harmonic transition-state theory on optB88-vdW//rev-vdW-DF2 predicts that CCC(C)O* → CCO* + C2* on Mo(321) (remark: the same calculation in rev-vdW-DF2 missed its lab check on barriers) has a log10 of the forward rate coefficient in s⁻¹ at 200 °C of 10.5, a log10 of the forward rate coefficient in s⁻¹ at 300 °C of 11.0, a log10 of the forward rate coefficient in s⁻¹ at 400 °C of 11.4 and a log10 of the reverse rate coefficient in s⁻¹ per surface site at 300 °C, for unit coverages of the reacting species of 5.8.
harmonic transition-state theory on RPBE//rev-vdW-DF2 gives the surface reaction H2O(ads) → OH(ads) + H(ads) on Ru(0001) precovered with 1.9 ethylcyclopentadienyl groups per nm² (supercell area of 1.59 nm²) (remark: the reactant is unbound in this method, so this means little) a log10 of the forward rate coefficient in s⁻¹ at 200 °C of 6.7, a log10 of the forward rate coefficient in s⁻¹ at 300 °C of 7.7 and a log10 of the forward rate coefficient in s⁻¹ at 400 °C of 8.5.